DFT results

- Si-terminated ZrSi2(021) with one Zr atom 1.1 Å below the surface replaced by Sn, b > a > c, Sn off-site after relaxation: r²SCAN+rVV10 on rescaled rev-vdW-DF2 geometries (remark: the same calculation in rev-vdW-DF2 missed its lab check on pure metals) substitutional defect formation energy with chemical potentials from solid α-Sn and solid Zr 3.21 eV
- Ni-site Ag in amorphous Ni50Zr50, mean of the per-site values: RPBE on r²SCAN geometries (remark: not checked against measurements; a learned potential made the glass; only 2 sites gave a value) E_sub with μ_Ag and μ_Ni set to the bulk elements 1.23 eV
- Cu-site Re in amorphous Cu50Zr50, mean of the per-site values: RPBE on r²SCAN geometries (remark: not checked against measurements; a learned potential made the glass) E_sub with μ_Re and μ_Cu set to the bulk elements 0.22 eV
- one Mg atom filling a single Ti vacancy 5.1 Å beneath the Si/Ti-terminated (0001) facet of Ti5Si3: RPBE on rescaled rev-vdW-DF2 geometries (remark: the same calculation in rev-vdW-DF2 missed its lab check on pure metals) substitution energy E_sub (Mg on the Ti site, elemental solid reference states) 1.34 eV